compound	symmetry	case	theory	remark	result
MoCl2 adsorbed on Si-terminated Mo3Si(110) precovered with 17.7 Si per nm²	-	1.35 nm² cell	r2SCAN+rVV10//rev-vdW-DF2	the same calculation in rev-vdW-DF2 missed its lab check on clean surfaces; the surface itself rearranges; an adsorbed state may be short-lived; the search may have missed a lower arrangement of the layer	formation energy with Mo(s), HCl(g) and H2(g) as reference states -2.19 eV; change in adsorbate binding energy from the clean surface (positive = weakened, negative = strengthened) -0.07 eV
Cr at the Mo(110)/TaN(0001) coincidence interface with Ta-terminated WC-type TaN	-	1.05 nm² of interface per solute atom, surface cell ratio 15:14, relative rotation 0.4°, residual TaN strain 1.4% / -0.7%	DFT (PBEsol)	not checked against measurements; an idealized interface, with no sites tried inside the TaN	segregation energy at the most stable site, relative to a substitutional site in bulk Mo (negative = favorable segregation) -0.01 eV
hydroxylated α-Al2O3(0001) (15.3 bridging OH/nm²)	-	C atom (in a molecule with no bond to the surface; bonded to 3 H and C; one of 6 alike) of intact adsorbed W(NtBu)2(NMe2)2, 0.73 nm⁻² coverage	HSE06 ΔSCF on r2SCAN+rVV10 geometries	its lab check passed, but had no case like this	C 1s binding energy (referenced to the vacuum level of the adsorbate-free surface, calibrated to one measured line) 289.12 eV
α-cristobalite SiO2(101) slab bearing 4.9 single silanols (≡Si-OH) per square nanometer of surface	-	band of the bend of OH bonded to Hf and Si (one mode per cell) at the reacting site after the step O-SiMe3* + HfCl4 → O-HfCl3* + SiMe3Cl (earlier: SiMe3(NMe2) binds at O-H and loses NMe2 as HNMe2), cell area 1.6 nm²	DFT (PBEsol)	such values missed their lab check in r2SCAN+rVV10; the product may have lower forms	harmonic frequency 1149 cm^-1
clean TiN(100)	-	surface Ti atom (bonded to 5 N, and to Co and C of the adsorbate; 0.3 Å above the adsorbate-free surface's top heavy atom) beside the adsorbed product of the step CoCp(CO)2 → Co(C5H5)(CO)* + CO*, 0.86 nm⁻² coverage	PBEsol ΔSCF on r2SCAN+rVV10 geometries	its lab check passed, but had no case like this; its calibration, in a metal, may not carry over; the product may have lower forms	Ti 2p3/2 core-level binding energy (CLBE, Fermi-level reference, aligned to one measured peak) 455.05 eV
clean InP(110)	-	O atom (bonded to H and C; donating an H bond to O) of intact adsorbed hexafluoroacetylacetone (enol), 0.68 nm⁻² coverage	HSE06 ΔSCF on r2SCAN+rVV10 geometries	not checked against measurements	core-electron binding-energy shift of O 1s relative to O bonded to H and C in Hhfac vapour -3.25 eV
Al8SbAs7	F-43m	interstitial Cu, an ordered alloy	DFT (r2SCAN)	-	QTAIM charge of the Cu atom with the defect in the +1 charge state 0.20 e
a shorted capacitor of wurtzite Al0.67Sc0.33N (0001) between Ti-ended TiN(111) electrodes	-	8 cation planes thick, ordered alloy with zigzag chains of the rarer cation, rock-salt TiN strained to fit the film, abrupt single-domain model, with 1/3 N removed and 1/3 O added for each outermost cation at its top interface, polarized away from the top interface	r2SCAN+rVV10	not checked against measurements; the electrode is strained by up to 5.6%	shift in the top-electrode electron injection barrier, referenced to the stoichiometric interface -0.33 eV
a-GaZnO (Ga:Zn = 1:1)	-	Ga atom (neighbours O at 1.82, 1.85 and 1.86 Å; H at 1.65 Å; nearest metal Zn at 3.03 Å; 1.65 Å from the defect) at an O vacancy holding one H (charge +1; as H on metal; the missing O was bonded to 2 Ga and 1 Zn; nearest metals Zn at 1.9 Å, Ga at 2.0 Å, Ga at 3.1 Å, Zn at 3.3 Å and Zn at 3.5 Å)	HSE06 ΔSCF on r2SCAN geometries	not checked against measurements; a learned potential made the glass; without the cell's charged background, about 0.2 eV higher per unit of positive charge	Ga 2p core-level binding energy shift relative to the Ga average in the defect-free film 0.08 eV
2H-tungsten disulphide	#194	N_S–C_S complex, 2H polytype, at the measured lattice, charge -1, C3v symmetry, local vibrational mode: the 3rd highest of 4, 2-fold degenerate	hybrid DFT (HSE06)	-	harmonic vibrational frequency 676 cm^-1
interstitial carbon near the 4H-SiC(1-100)/SiO2 interface	-	d = 0.6 Å into a-SiO2 (interface 2), coordination 1 O + 1 Si for charge +2 and 3 Si for charge -2	HISS	one site in one model; includes a wider rearrangement of the stack; the same calculation in HSE06 missed its lab check	effective correlation energy U (negative for negative-U behavior), charge state 0 2.23 eV
atomic H adsorbed on Si-terminated C54-TiSi2(111) precovered with 13.2 H per nm²	-	surface cell area 1.82 nm²	rev-vdW-DF2	the surface itself rearranges; the layer rearranges into a lower form than its reference; the layer has a lower arrangement that the search missed; the search may have missed a lower arrangement of the layer; may include a further rebuilding of the surface	shortest interfacial H–Si bond, adsorbate H to surface Si 1.51 Å
amorphous In-Ga-Zn-O (In:Ga:Zn = 1:4:1)	-	In atom (bonded to 6 O; 3.66 Å from the defect) at an O vacancy (charge 0; the missing O was bonded to 2 Ga and 1 Zn; nearest metals Ga at 1.5 Å, Ga at 1.6 Å, Zn at 2.2 Å, Zn at 3.6 Å and Zn at 3.6 Å)	DFT (r2SCAN)	such values missed their lab check, which had only other elements; a learned potential made the glass	¹¹⁵In quadrupole coupling C_Q (eQV_zz/h) -100 MHz; EFG asymmetry parameter η 0.89
bare Ta(110)	-	Cl atom (in Cl2Ti; bonded to Ti, and to 2 Ta of the surface; one of 2 alike) of the adsorbed product of the step TiCl3* → TiCl2* + Cl* (earlier: TiCl4 dissociates at its bond to Cl), coverage 0.81 per nm²	r2SCAN on r2SCAN+rVV10 geometries	may be in another magnetic state; the product may have lower forms	initial-state Bader charge of Cl (no core hole) -0.75 e; Q_Bader of Cl (final state, incl. core-hole charge) -0.17 e; change in adsorbate Bader electron population from the ground state to the core-hole state (overestimates electron transfer) 0.61
GaAs (F-43m) with Zr replacing 3.12% of the Ga atoms (6.9×10²⁰ cm⁻³)	-	neutral dopants on a regular lattice, r2SCAN cell of the dopant-free crystal, SOC off	LAK on r2SCAN geometries	not checked against measurements; one dopant per cell can't show mixed charge states	number of free charge carriers in the host bands per impurity atom 0.00
a-InZnO (In:Zn = 2:1)	-	In atom (with a share of the trapped electrons; neighbours O at 2.07, 2.16, 2.26, 2.37 and 2.39 Å; nearest metal In at 2.94 Å; 6.71 Å from the defect) at an O vacancy holding one H (charge -1; as H on metal; the missing O was bonded to 3 In and 1 Zn; nearest metals In at 1.8 Å, In at 2.3 Å, Zn at 2.7 Å, In at 3.7 Å and In at 3.8 Å)	HSE06 ΔSCF on r2SCAN geometries	not checked against measurements; a learned potential made the glass; it may ionize in a larger cell; metals trap two of the electrons, and in HSE06 such forms are almost never as stable as charge +1; without the cell's charged background, about 0.2 eV higher per unit of positive charge	In 3d core-level binding energy shift relative to the In average in the defect-free film -0.57 eV